Computed values

Compound, Space group, System, Functional, Result
VCaO2, R-3m, temperature: 300, "Boltzmann equation in PET-OMat, on a structure that the potential relaxed and DFT didn't", "MLIP-BTE average phonon linewidth normalized by frequency at 300 K 0.90 %; MLIP-BTE fraction of phonon thermal conductivity arising from intermode tunneling at 300 K 0.74 %; τ_4ph⁻¹/τ_tot⁻¹ for heat-carrying phonons at T = 300 K (machine-learned potential, Boltzmann equation) 6.3 %; cutoff MFP giving half of the total lattice thermal conductivity at 300 K by the BTE with a machine-learned force field 20.4 nm"
Bi10Te3, R-3m, temperature: 300, "Boltzmann equation in PET-OMAD, on a structure that the potential relaxed and DFT didn't", "MLIP-BTE average phonon linewidth normalized by frequency at 300 K 2.13 %; MLIP-BTE fraction of phonon thermal conductivity arising from intermode tunneling at 300 K 12.57 %; τ_4ph⁻¹/τ_tot⁻¹ for heat-carrying phonons at T = 300 K (machine-learned potential, Boltzmann equation) 19.7 %; cutoff MFP giving half of the total lattice thermal conductivity at 300 K by the BTE with a machine-learned force field 16.3 nm"
Cu11Nb6O26, P-1, temperature: 300, "Boltzmann equation in PET-OMat, on a structure that the potential relaxed and DFT didn't", "MLIP-BTE average phonon linewidth normalized by frequency at 300 K 4.41 %; MLIP-BTE fraction of phonon thermal conductivity arising from intermode tunneling at 300 K 35.51 %; τ_4ph⁻¹/τ_tot⁻¹ for heat-carrying phonons at T = 300 K (machine-learned potential, Boltzmann equation) 8.9 %; cutoff MFP giving half of the total lattice thermal conductivity at 300 K by the BTE with a machine-learned force field 13.5 nm"
CrScSr3O6, R-3c, temperature: 300, "Boltzmann equation in PET-OMat, on a structure that the potential relaxed and DFT didn't", "MLIP-BTE average phonon linewidth normalized by frequency at 300 K 1.81 %; MLIP-BTE fraction of phonon thermal conductivity arising from intermode tunneling at 300 K 10.41 %; τ_4ph⁻¹/τ_tot⁻¹ for heat-carrying phonons at T = 300 K (machine-learned potential, Boltzmann equation) 6.9 %; cutoff MFP giving half of the total lattice thermal conductivity at 300 K by the BTE with a machine-learned force field 14.1 nm"
Ba3Nb2O7, I4/mmm, temperature: 300, "Boltzmann equation in PET-OMat, on a structure that the potential relaxed and DFT didn't", "MLIP-BTE average phonon linewidth normalized by frequency at 300 K 2.22 %; MLIP-BTE fraction of phonon thermal conductivity arising from intermode tunneling at 300 K 5.67 %; τ_4ph⁻¹/τ_tot⁻¹ for heat-carrying phonons at T = 300 K (machine-learned potential, Boltzmann equation) 8.6 %; cutoff MFP giving half of the total lattice thermal conductivity at 300 K by the BTE with a machine-learned force field 32.2 nm"
FeCuBi2O6, R3, temperature: 300, "Boltzmann equation in PET-OMat, on a structure that the potential relaxed and DFT didn't", "MLIP-BTE average phonon linewidth normalized by frequency at 300 K 4.74 %; MLIP-BTE fraction of phonon thermal conductivity arising from intermode tunneling at 300 K 15.51 %; τ_4ph⁻¹/τ_tot⁻¹ for heat-carrying phonons at T = 300 K (machine-learned potential, Boltzmann equation) 6.3 %; cutoff MFP giving half of the total lattice thermal conductivity at 300 K by the BTE with a machine-learned force field 34.4 nm"
Sc3VO6, R-3, temperature: 300, "Boltzmann equation in PET-OMat, on a structure that the potential relaxed and DFT didn't", "MLIP-BTE average phonon linewidth normalized by frequency at 300 K 1.80 %; MLIP-BTE fraction of phonon thermal conductivity arising from intermode tunneling at 300 K 8.48 %; τ_4ph⁻¹/τ_tot⁻¹ for heat-carrying phonons at T = 300 K (machine-learned potential, Boltzmann equation) 3.0 %; cutoff MFP giving half of the total lattice thermal conductivity at 300 K by the BTE with a machine-learned force field 37.3 nm"
α-MoMnO4, -, temperature: 300, "Boltzmann equation in PET-OMat, on a structure that the potential relaxed and DFT didn't", MLIP-BTE average phonon linewidth normalized by frequency at 300 K 8.23 %
PmCuOSe, P4/nmm, temperature: 300, "Boltzmann equation in PET-OMat, on a structure that the potential relaxed and DFT didn't", MLIP-BTE average phonon linewidth normalized by frequency at 300 K 19.74 %